First-principles data

With HSE06, we obtain for KYSiSe2S2 [P21] a unit-cell parameter a of 6.539 angstrom, a unit-cell edge length b of 6.767 angstrom, a lattice parameter c of 8.991 angstrom, a volumetric mass density of 3.347 g cm⁻³, a ⟨dNN⟩ of 2.423 angstrom and an angle β between the conventional lattice vectors a and c of 109.4 °.

With rev-vdW-DF2, we obtain for AsFCl2 [Cm, monoclinic] a hole conductivity effective mass (directional harmonic mean) of 1.694 m₀.

Calculations on silver bismuth ditelluride (AgBiTe2) [P4/mmm, tetragonal] with HSE06 yield a calculated VBM–CBM gap of 0.00 eV. In the lab, AgBiTe2 (rocksalt (B1), Fm-3m) shows a band gap of 0.3 eV.

With optB86b-vdW, we obtain for TiSi2-type RuAl2 a cell volume per atom of 13.9 Å3/atom.

With r2SCAN+rVV10, we obtain for CsRbMgCrH6 [P3m1, trigonal] (magnetic moments reversed on every other (10-10) plane) a net magnetization of 0.00 μB/atom.

With GW (G0W0@HSE06), we obtain for sodium aluminum hexafluoride (Na3AlF6) [I4/mmm, tetragonal] a calculated lowest direct band-gap energy E_dir of 10.26 eV.

With LDA, we obtain for 2H-niobium(IV) selenide [P6_3/mmc, hexagonal] (+4.5% [1-100] uniaxial strain, lateral dimensions fixed) an average DOS within approximately ±0.2 eV of the Fermi level of 1.007 states/eV per atom.

With r²SCAN, we obtain for Ru2V2CN3 [Cmmm, orthorhombic] a cell volume per atom of 9.4 Å3/atom.

Calculations on Cs2TiF2Cl4 [C2/m, monoclinic] with r²SCAN yield a formation energy of -2.61 eV/atom.

With GGA-PBEsol, we obtain for Ag2CdZn3Ga2S8 [P1] (at 2 GPa) a cell volume per atom of 20.2 Å3/atom.

Calculations on a two-dimensional (2D) nanosheet of MoSeTe with GGA-PBEsol (remark: doubtful) yield a me* of 0.59 m₀.

Calculations on Ga3AlTeSe3 [P3m1, trigonal] (under an applied pressure of 3 GPa) with rev-vdW-DF2 yield a cell volume per atom of 24.4 Å3/atom.

With v2-sregTM, we obtain for La3Y3P2As4 [C2, monoclinic] (+3% [010] uniaxial strain, lateral dimensions fixed) an average DOS within approximately ±0.4 eV of the Fermi level of 0.113 states/eV per atom.

With GGA-PBEsol, we obtain for Pb3GeO5 [P-43m, cubic] a lowest zone-center optical phonon frequency (negative if imaginary) of -146.3 cm⁻¹, a mean electronic dielectric constant ε∞ of 6.835, a zero-frequency electronic refractive index (directional average) of 2.615 and an optical anisotropy Δn (ne − no) of 0.000.

With LDA, we obtain for Nb2PtAl3 [P6_3/mmc, hexagonal] (remark: doubtful: it includes the strain energy of another functional's geometry) a formation energy of -0.70 eV/atom.

With r²SCAN, we obtain for Zn2Si [Fm-3m, cubic] a formation energy of 0.11 eV/atom.

With r²SCAN, we obtain for TaNb4VC3 [Cm] an average DOS within approximately ±0.2 eV of the Fermi level of 0.375 states/eV per atom.

Calculations on SnGe12Si [R3m, rhombohedral] with r²SCAN yield a unit-cell parameter a of 4.049 angstrom, a lattice parameter c of 69.42 angstrom, a volumetric mass density of 5.148 g cm⁻³ and a ⟨dNN⟩ of 2.457 angstrom.

With r2SCAN+D3(BJ), we obtain for C6H5BrN2 [P-1, triclinic] (under an applied pressure of 2 GPa) (remark: doubtful) a me* of 1.96 m₀.

With GGA-PBEsol, we obtain for Bi2FeAlO6 [P4/mmm, tetragonal] (remark: doubtful) a cell volume per atom of 10.6 Å3/atom.

Calculations on C32H30O8S2 [P-1, triclinic] (under an applied pressure of 0.5 GPa) with HSE06+D3(BJ) (remark: doubtful: the result may have an error that comes from the set-up or the analysis) yield a me* of 3.81 m₀.

Calculations on A15 Cr3Rh with r2SCAN-L yield an average DOS within approximately ±0.2 eV of the Fermi level of 1.648 states/eV per atom.

With EAM (force field), we obtain for WPd4Ag [Pmmm] a bulk modulus B0 of 161 GPa.

With MS0, we obtain for Sc5MnPd4 [P4/mmm, tetragonal] (magnetic moments reversed on every other (100) plane) (remark: doubtful) a highest spin moment of any atom of 2.544 μB.